Calculated properties

Calculations on Sr2InTeSe5 (space group Cmc21) with r2SCAN+rVV10 yield a N(EF) of 0.057 per eV per atom. With r2SCAN+rVV10, we obtain for monoclinic Co1 Cu1 Mn1 Se3 (space group P21/m, no. 11) a N(EF) of 0.32 per eV per atom. With r2SCAN, we obtain for cubic Cr1 Ir1 Mn1 Si1 (space group F-43m, no. 216) a N(EF) of 0.35 per eV per atom. With r2SCAN, we obtain for tetragonal Fe1 Pt9 Sc2 (space group P4/mmm, no. 123) a N(EF) of 0.62 per eV per atom. With r2SCAN+rVV10, we obtain for ZrAs2Se (space group P4mm) a N(EF) of 0.16 per eV per atom. Calculations on monoclinic Nb9 W1 (space group P21/m, no. 11) with r2SCAN yield a N(EF) of 1.26 per eV per atom. With r2SCAN, we obtain for orthorhombic B4 Os3 Sc1 (space group Cmcm, no. 63) a N(EF) of 0.20 per eV per atom. Calculations on Mn4FeC2 (space group C2) with r2SCAN yield a N(EF) of 0.50 per eV per atom. Calculations on cubic Al20 Pr1 V2 (space group Fd-3m, no. 227) with r2SCAN yield a N(EF) of 0.36 per eV per atom. Calculations on MgVPd4 (space group P4/mmm) with r2SCAN yield a N(EF) of 0.72 per eV per atom. With r2SCAN, we obtain for orthorhombic Ge3 Hf1 Rh3 Sc2 (space group Amm2, no. 38) a N(EF) of 0.47 per eV per atom. With r2SCAN, we obtain for tetragonal Ca2 Mg1 Pt4 Zn3 (space group P-4m2, no. 115) a N(EF) of 0.33 per eV per atom. With r2SCAN, we obtain for monoclinic Mo2 Nb1 Ta6 (space group C2/m, no. 12) a N(EF) of 0.97 per eV per atom. With r2SCAN, we obtain for tetragonal Bi1 Mg5 Rh4 (space group P4/mmm, no. 123) a N(EF) of 0.39 per eV per atom. With r2SCAN, we obtain for tetragonal Au2 Ga2 La1 (space group I4/mmm, no. 139) a N(EF) of 0.42 per eV per atom. With r2SCAN, we obtain for hexagonal Sc5 Sn3 (space group P63/mcm, no. 193) a N(EF) of 0.62 per eV per atom.